DFT results

[r2SCAN+U] Sr2NiMoO6 in I4/m: density = 5.80 g/cc, energy relative to competing phases = -21 meV per atom
[r2SCAN+rVV10] GaLiSe4Zn2 in I-4, tetragonal: calculated minimum direct band gap = 1.98 eV
[DFT-r2SCAN] LiHf20Ag3Sn12 in P-31m: net magnetization = 0.0 μB/atom
[DFT-r2SCAN] (100) titanium(III) oxyfluoride surface in P4_2/m, tetragonal: surface energy = 0.6 J m⁻²
[DFT-r2SCAN] Ba2NiO4 in I4/mmm, tetragonal: density = 6.48 g/cc, energy relative to competing phases = 100 meV per atom, E_coh = 4.96 eV atom⁻¹, N(EF) = 0.65 per eV per atom
[DFT-r2SCAN] CGd2IN3 in Cmmm, orthorhombic: density = 6.71 g/cc, energy relative to competing phases = -26 meV per atom, E_coh = 5.79 eV atom⁻¹
[DFT-r2SCAN] BaGa2Mg2N4 in P4/m, tetragonal: density = 5.27 g/cc, energy relative to competing phases = -22 meV per atom, E_coh = 4.16 eV atom⁻¹
[DFT-r2SCAN] SmRhIn in P-62m: bulk modulus B = 103 GPa
[r2SCAN+rVV10] Nd2NCl2 in P-3m1: density = 5.44 g/cc, energy relative to competing phases = 43 meV per atom, N(EF) = 0.26 per eV per atom
[r2SCAN+rVV10] (10-10) Cl3InV surface in P6_3cm, hexagonal: surface energy = 0.2 J m⁻²
[RPA, on RPBE's structures] (001) As2OZr6 surface in C2/m, monoclinic, sites: 1: hydrogen adsorption energy in the random phase approximation = -1.31 eV
[r2SCAN+rVV10, harmonic] Ag3TeSe4 in Cmmm: min ω_opt(Γ) (r2SCAN, < 0 if imaginary) = 28 cm⁻¹, max. phonon frequency at q = 0 (r2SCAN, without NAC) = 172 cm⁻¹, softest cell-doubling zone-boundary phonon in r2SCAN (imaginary frequencies given as negative) = -63 cm⁻¹, frequency of the leading phonon instability in r²SCAN (negative, 0 if no mode is unstable) = -63 cm⁻¹, r²SCAN maximum phonon frequency ω_max = 174 cm⁻¹
[r2SCAN+U] LiO2Ta in P6_3/mmc, hexagonal: formation energy from the elements = -2.7 eV atom⁻¹
[DFT-HSE06] As6Re4Se3 in R3m, rhombohedral: calculated electronic band gap = 0.1 eV
[DFT-r2SCAN] AlCr2O6 in P321, trigonal: formation energy from the elements = -2.3 eV atom⁻¹
[DFT-PBEsol] Zr6FeSn2 in P-62m: density = 7.49 g/cc, energy relative to competing phases = -9 meV per atom, N(EF) = 1.23 per eV per atom